Q: What does ωB97M-V/SMD//B3LYP-D4 give for the aqueous cleavage of the Si-N bond of Si(NH2)3-N(CH3)SiH3 (a cluster model of SiCN) by F⁻ (3 further explicit waters, etchant at 1 mol/L, associative path) (remark: this method missed its lab check; ωB97M-V's Si-N barriers are far below those from measured etch rates)?
A: The gas-phase electronic part of the Gibbs energy barrier at 25 °C is -27.9 kJ/mol, the continuum solvation part of the Gibbs energy barrier at 25 °C is 26.9 kJ/mol, the zero-point part of the Gibbs energy barrier at 25 °C is 11.6 kJ/mol, the thermal enthalpy part of the Gibbs energy barrier at 25 °C is -9.8 kJ/mol and the entropic (-TΔS) part of the Gibbs energy barrier at 25 °C is 78.0 kJ/mol.

Q: What does DFT (PBEsol) give for H at the coincidence interface of Mo(110) with O-terminated α-quartz SiO2(0001) (one solute atom per 1.19 nm², matched at 17:6 surface cells, rotated by 4.7°, SiO2 strained by -0.9% and -4.3%) (remark: not checked against measurements; an idealized interface, with no sites tried inside the SiO2; the partner has distorted)?
A: The segregation energy from an interstitial site in bulk Mo (negative if bound) (most stable site) is -1.02 eV.

Q: What does CCSD(T)//ωB97X-D3(BJ) give for the reaction CH₃CF₂CH₃(g) + e⁻ → CH₃CF₂⁺(g) + CH₃(g) + 2e⁻ (parent molecule: 2,2-difluoropropane)?
A: The thermochemical threshold energy at 0 K is 11.84 eV.

Q: What does HSE06 on r2SCAN geometries give for an O atom (bonded to 1 Ga and 2 Zn; 3.74 Å from the defect) at an O vacancy holding one H (charge +1; as H on metal; the missing O was bonded to 3 In; nearest metals In at 1.9 Å, In at 2.1 Å, In at 2.1 Å, Zn at 3.2 Å and Zn at 3.4 Å) in low-density amorphous structure of InGaZnO₄ at 4.75 grams per cubic centimetre (remark: such values missed their lab check; a learned potential made the glass)?
A: The quadrupole coupling C_Q of ¹⁷O is 4.75 MHz.

Task: estimate the r2SCAN meta-GGA result for Ga on Si's site next to interstitial C in diamond cubic Si [Fd-3m] (net spin 0 μB at charge +1 and 1 μB at charge 0, in a metastable form at charge 0) (remark: it has rearranged away from the named sites; one vibration describes it poorly; the carrier changes its orbital on the way; from an extrapolated curve; such barriers missed their lab check, and real ones can be far lower).
Answer: classical capture barrier from the configuration-coordinate curves (electron capture at charge +1) 0.06 eV and Marcus capture barrier (electron capture at charge +1) 0.03 eV

Q: What does BEEF-vdW on rev-vdW-DF2 geometries give for an ordered monolayer of the thiol C11H25NS (R-SH → RS* + ½ H2, R = 11-aminoundecyl) on (111) face of bare gold (molecules packed at 5.49 per nm², 2 to a cell) (remark: not checked against measurements; without the metal adatoms that real thiolates bind; without the herringbone reconstruction)?
A: The reaction energy per molecule (from the uncoated surface and the gas, negative if favourable) is -0.55 eV.

Q: What does HSE06 hybrid DFT give for a vacant O site near the interface of (001)-oriented monoclinic ZrO₂ on amorphous SiO₂ (m-ZrO₂, 1.5 Å from interface 1, 3×Zr coordination) (remark: one site in one model; includes a wider rearrangement of the stack; this method missed its lab check)?
A: The effective correlation energy U (charge +1) is 0.48 eV.

Task: estimate the ωB97M-V/SMD//B3LYP-D4 with 12 explicit outer waters result for the reaction [Hg(H₂O)₆]²⁺ + NH₃ ⇌ [Hg(NH₃)(H₂O)₅]²⁺ + H₂O in aqueous solution (remark: this method missed its lab check; the method's mean absolute error on like measurements is 1.8 log units).
Answer: log10 of the binding constant at 25 °C 8.9 and standard Gibbs energy of reaction at 25 °C -50.7 kJ/mol